| crystal | space group | functional | mean atomic volume [Å3/atom] |
|---|---|---|---|
| CsGdTe2 | No. 166 | r²SCAN+rVV10 | 39.5 |
| Ba2Pd3Au | No. 166 | r2SCAN meta-GGA | 22.2 |
| La2MgIr3Si4 | No. 115 | r2SCAN meta-GGA | 18.4 |
| CaSc4Sb5 | No. 71 | r²SCAN+rVV10 | 26.3 |
| Na3PuBr7 | No. 8 | r²SCAN+U | 35.8 |
| Eu3HgO | No. 221 | r²SCAN+rVV10 | 24.5 |
| Sc6Rh2Sn | Immm | r2SCAN meta-GGA | 21.3 |
| Sr2PtGe2 | No. 12 | r2SCAN meta-GGA | 25.8 |
| RaY2Si3O10 | P21/m | r2SCAN meta-GGA | 13.8 |
| PoCl3F | No. 12 | r²SCAN+rVV10 | 26.9 |
| MnCu8 | No. 139 | r2SCAN meta-GGA | 11.8 |
| Ba2Al7Si | No. 115 | r2SCAN meta-GGA | 23.3 |
| Sr2Pt4Al3 | No. 64 | r2SCAN meta-GGA | 19.0 |
| PuS2 | No. 129 | r2SCAN meta-GGA | 20.6 |
| YSc2Pt9 | P4/mmm | r2SCAN meta-GGA | 16.2 |
| MgVO2 | No. 227 | r²SCAN+U | 9.7 |